Calculated properties

At the ωB97X-D3(BJ) level, gaseous SeMe(OtBu)⁻ (doublet, anion of: (tert-butoxo)(methyl)selenium) shows a charge on the Se atom from Hirshfeld population analysis (HPA) of -0.27 e, a net Hirshfeld charge on the Me ligand of -0.13 e, a q_Hirshfeld(OtBu) of -0.60 e, a net Hirshfeld spin population at the Se site of 0.60, a spin population on the CH₃ ligand from Hirshfeld analysis of 0.04 and a Hirshfeld spin density on the OtBu ligand of 0.36.